DFT results

Crystal, Space group, Case, observed, Functional, Remark, Result
Y2CS, "P6_3/mmc, No. 194", -, -, PBEsol, -, shear modulus (Hill average) 76.70 GPa; Young's modulus (Hill average) 187.4 GPa; elastic constant C11 210.9 GPa; elastic constant C12 64.63 GPa; elastic constant C13 56.28 GPa; elastic constant C33 233.8 GPa
SrCuP, "P-6m2, No. 187", -, -, MS-PBEl, -, density of states within about 0.4 eV of the Fermi level 0.222 states/eV per atom
ScPt5Pd2, "I4/mmm, No. 139", "neutral scandium vacancy defect, supercell of 32 atoms", -, r2SCAN, -, mean outward shift of the defect site's first shell of neighbours -0.056 Å; largest shift of a host atom 0.069 Å
AgSbS2 (silver antimony sulfide), "Pnma, No. 62", "(100)-oriented surface, d_slab = 12.3 Å", bulk AgSbS2 (phase not stated): band gap 1.73 eV, HSEsol+SOC, -, calculated band gap 1.25 eV
FrNa2Li2CuP2, "C2/m, No. 12", -, -, HSE06, -, calculated band gap 1.58 eV
Hg3Se2Te, "Pmm2, No. 25", "substitutional arsenic impurity at the tellurium site, 1 out of 4", -, HSE06, doubtful: it includes the strain energy of another functional's geometry, substitution energy 1.33 eV
ScSb3Se4Te2, Pm, "sheet, 1 layer", -, HSE06+D3, -, calculated band gap 1.35 eV
CaZnIn, "Pnma, No. 62", "substitutional cadmium impurity at the indium site, 1 out of 8", -, GAM, -, density of states within about 0.4 eV of the Fermi level 0.513 states/eV per atom
AuCu3, "Pmmm, No. 47", "substitutional lithium impurity at the gold site, 1 out of 8", -, HSE06, -, density of states within about 0.4 eV of the Fermi level 0.233 states/eV per atom
Nb5Co (100) surface, "Cmmm, No. 65", d_slab = 9.1 Å, -, LDA, doubtful: it includes the strain energy of another functional's geometry, surface energy 2.62 J/m2
ZrRuPdGa, "I-4m2, No. 119", -, -, r2SCAN+SOC, -, density of states within about 0.4 eV of the Fermi level 0.321 states/eV per atom
Cd2Hg3ZnS6, "P3m1, No. 156", "neutral sulfur vacancy defect (site 5 of 6), pure-element reservoirs, 48-atom supercell", -, r2SCAN+D4, -, formation energy 2.18 eV
Ni2AgIn, "P-6m2, No. 187", "substitutional mercury impurity at the silver site (site 2 of 3), 1 out of 9", -, MACE-MPA-0 (machine-learned potential), -, substitution energy -0.26 eV
TiV2Ru (110) surface, "F-43m, No. 216", d_slab = 10.6 Å, -, PET-OMAD-S (machine-learned potential), -, surface energy 2.56 J/m2
Pt2CuAl, "P4/mmm, No. 123", "substitutional manganese impurity at the copper site, with 25% manganese", -, PBEsol, -, lattice constant a 3.947 Å; lattice constant c 3.532 Å; mean distance from the doped site to its 12 nearest neighbours 2.710 Å; change in volume per atom 1.052 %
MnAlSi, "I4mm, No. 107", -, -, optPBE-vdW, -, lowest optical phonon at the zone centre (negative if imaginary) 284.2 cm⁻¹
Ti2Se3, "R-3, No. 148", -, -, PET-MAD-S 1.6 (machine-learned potential), -, formation energy -1.37 eV/atom
HfZr4C4N, I4/mmm, -, -, MACE-MPA-0 (machine-learned potential), -, shear modulus (Hill average) 191.9 GPa; Young's modulus (Hill average) 465.7 GPa; elastic constant C11 520.2 GPa; elastic constant C12 148.4 GPa; elastic constant C13 140.7 GPa; elastic constant C33 537.4 GPa
TaNbMo5P7, "P3m1, No. 156", "neutral molybdenum vacancy defect (site 2 of 5), supercell of 42 atoms", -, r2SCAN, -, density of states within about 0.4 eV of the Fermi level 0.398 states/eV per atom
YFeSi, "P4/nmm, No. 129", -, -, BEEF-vdW, doubtful: it includes the strain energy of another functional's geometry, formation energy -0.60 eV/atom
Ti2TaGe6 (001) surface, "C222, No. 21", d_slab = 6.7 Å, -, HSE06, -, calculated band gap 0.00 eV
WPd4, I4/m, "(001) surface, 5.7 Å film", -, WC, -, calculated band gap 0.00 eV
Pd12AgSn3, "P4/mmm, No. 123", -, -, HSEsol, -, density of states within about 0.4 eV of the Fermi level 0.454 states/eV per atom
In8Te2Se3S3, "Pm, No. 6", "neutral sulfur vacancy defect (site 3 of 3), supercell of 32 atoms", -, DD-r2SCANH, -, calculated widest gap near the Fermi level 0.998 eV; calculated gap between filled and empty levels 0.998 eV
LaY2Ni4Zn2, C2/m, "(010) surface, 8.2 Å film", -, r2SCAN, -, work function 3.39 eV
WRh2Al, "P4/mmm, No. 123", -, -, HSE06, -, volume 13.7 Å³/atom
In4GaPSb4 (010) surface, "Cm, No. 8", d_slab = 8.9 Å, -, HISS, -, electron affinity 3.65 eV
MnNi2Zn, "Fm-3m, No. 225", -, -, PBEsol+DMFT, -, largest lasting moment of a d shell in the paramagnet 3.507 μB; largest instantaneous moment of a d shell 3.655 μB
PdCu2Al, F-43m, -, -, PET-MAD-S 1.6 (machine-learned potential), -, formation energy -0.38 eV/atom
Mo4S5Te3, "Pm, No. 6", "substitutional bismuth impurity at the tellurium site (site 1 of 3), 1 out of 6", -, HSE06+D3(BJ), "doubtful: a hybrid seldom loses a moment, so this one has probably kept a false state from its start", calculated widest gap near the Fermi level 0.616 eV; calculated gap between filled and empty levels 0.000 eV; net spin moment of the cell 0.000 μB; largest spin moment on one atom 0.000 μB
AcFBrI, -, "neutral actinium vacancy defect in a sheet, supercell of 36 atoms", -, HSE06, -, calculated widest gap near the Fermi level 2.240 eV; calculated gap between filled and empty levels 1.505 eV; net spin moment of the cell 1 μB; largest spin moment on one atom 0.466 μB
GaAl7Sb8, P3m1, "In substituting for Al (site 3 of 7), 1 in 21", -, r2SCAN, -, lattice constant a 4.360 Å; lattice constant c 28.75 Å; mean distance from the doped site to its 4 nearest neighbours 2.804 Å; change in volume per atom 0.724 %